When BiFe$_6$Sc$_{12}$ in Im$\bar{3}$ is calculated with r2SCAN, the site moments (Sc) is -0.20 μB and the site moments (Fe) is 1.98 μB.

We ran r²SCAN + SOC on RbLiPb2Br6 in R3 and found that its valence spin splitting is 12 meV, its valence spin splitting coefficient α is 0.29 eV Å, its conduction spin splitting is 340 meV and its conduction spin splitting coefficient α is 1.6 eV Å.

When Ba2Ag4ZnGa3 in P-4m2 is calculated with r2SCAN, the absorption of a small sphere in water (400 to 700 nm) is 27 μm²/μm³ and the absorption of a small sphere in water (700 to 1350 nm) is 4.5 μm²/μm³.

When Pt$_4$SiSn in R$\bar{3}$m is calculated with r2SCAN, the plasma frequency is 6.18 eV, the rms Fermi velocity is 11.9 ×10⁵ m/s, the resistivity times mean free path is 15.6 ×10⁻¹⁶ Ω m², the lowest plasma frequency is 5.84 eV, the highest plasma frequency is 6.35 eV and the resistivity times mean free path along best axis is 15.0 ×10⁻¹⁶ Ω m².